| compound | symmetry | method | N(E) within ~0.4 eV of EF [states/eV per atom] |
|---|---|---|---|
| Ge3Si4C3 | No. 8 | r2SCAN | 0.118 |